Simulation summary

formula	space group	system	method	remark	result
rhombohedral Ti$_{3}$Co$_{4}$Ga	No. 166	-	GGA-PBEsol	-	bulk modulus 188 GPa
orthorhombic Mn$_{3}$Co$_{4}$Ga	No. 44	-	r2SCAN meta-GGA	-	shear modulus 80 GPa; Young's modulus 201 GPa
tetragonal Pr$_{2}$MgSb$_{4}$ (113) surface	No. 115	-	r2SCAN+rVV10	-	work function 4.0 eV
Lu2Sn2O7	Fd-3m	-	r2SCAN meta-GGA	without LO-TO splitting	highest zone-center phonon 764 cm⁻¹
orthorhombic Bi$_{2}$WO$_{6}$ (bismuth tungstate)	No. 41	-	HSE06 hybrid DFT	-	electronic permittivity 5.17; lowest optical vibration at Γ 51 cm⁻¹; highest vibration at Γ, with the longitudinal shift 1007 cm⁻¹
cubic Ni$_{4}$Zn$_{3}$Si (110) surface	No. 229	-	RPBE	-	adsorption energy of H by RPBE -0.31 eV; adsorption energy of CO by RPBE -1.09 eV; adsorption energy of H less that of CO by RPBE 0.78 eV
hexagonal Zr$_{2}$CTe	No. 194	-	r2SCAN+rVV10	-	formation energy -1.1 eV per atom
tetragonal MnGa$_{2}$ (100) surface	No. 123	-	r2SCAN meta-GGA	-	work function 4.2 eV
PbBi2Nb2O9	Cmc21	-	DD-r2SCANH with spin-orbit coupling	-	excess of the least direct gap over the band gap by DD-r2SCANH 0.45 eV
Bi3SbTe6	R3m	(10-17) surface	r2SCAN meta-GGA	may be polar	surface energy 0.3 J/m²
RbNa3Hg	P21/m	-	r2SCAN+rVV10	-	formation energy -0.1 eV per atom
monoclinic Rb$_{3}$GeTe$_{3}$	No. 15	-	DD-RSH-CAM with spin-orbit coupling	-	calculated band gap 2.5 eV
hexagonal Zr$_{2}$N$_{2}$Se	No. 194	-	the study of doping limits (r2SCAN, against HSE06's band edges)	-	n-type doping limit below the conduction-band bottom -1.42 eV; p-type doping limit above the valence-band top -0.06 eV
rosiaite-type calcium metaantimonate (2-1-12) surface	-	-	r2SCAN meta-GGA	-	surface energy 1.2 J/m²
AuSn15Te16	R3m	-	r2SCAN+rVV10	-	volume 32 Å³ per atom
rhombohedral Ni$_{3}$Ir$_{2}$	No. 166	-	r2SCAN, from the Fermi surface	-	mean plasma frequency 6.36 eV
NiGaSn	Cmce	-	r2SCAN meta-GGA	-	density 8.12 g/cm³; energy above competing phases 132 meV/atom; cohesive energy 3.74 eV/atom; states at Fermi level 0.31 per eV per atom
BiCu16B15Se32	I-4	(110) surface	r2SCAN meta-GGA	-	surface energy 0.2 J/m²
glaserite-type K$_{3}$ScV$_{2}$O$_{8}$	-	-	r2SCAN meta-GGA	-	density 3.06 g/cm³; energy above competing phases -32 meV/atom; cohesive energy 5.55 eV/atom
tetragonal ZrCd	No. 123	-	r2SCAN meta-GGA	the magnetic order is undecided	magnetic moment 0.0 μB per atom
Cd3In2S6	P3m1	-	an optimally tuned hybrid (PBE-based, with a spin-orbit correction)	-	calculated excess of the least direct gap over the band gap, by the optimally tuned hybrid 0.00 eV
CaAg6Si2	P4/mmm	-	GGA-PBEsol	-	magnetic moment 0.0 μB per atom
tetragonal Pd$_{8}$Sn$_{2}$As (001) surface	No. 123	-	r2SCAN meta-GGA	-	work function 5.3 eV
hexagonal Hf$_{6}$NiBi$_{2}$	No. 189	-	r2SCAN meta-GGA	-	bulk modulus 121 GPa